Formula & System & Theory & Remark & Hafnium-177 hyperfine interaction tensor eigenvalue closest to zero [MHz] & ¹⁷⁷Hf HFC principal value A$_{ii}$ (second largest in magnitude) [MHz] & ¹⁷⁷Hf HFC principal value A$_{ii}$ (greatest in magnitude) [MHz] \\
\hline
monoclinic HfO$_{2}$ & complex formed by a lithium interstitial and magnesium replacing hafnium, charge 0, spin 1/2, about C1 symmetry, nucleus: Hf with 7 O at 2.03 to 2.23 Å, 2.18 Å from the atom with the most spin & DFT-HSE06 & this charge is never the stable one; the isotropic part lacks core polarization & -16.0 & -16.8 & -18.7 \\